1. diamond-cubic Ge [Fd-3m], Al on Ge's site next to interstitial O, at the measured lattice, charge -1, Cs symmetry: RPBE Al–O bond length at the defect (64-site supercell, single k-point) 1.718 Å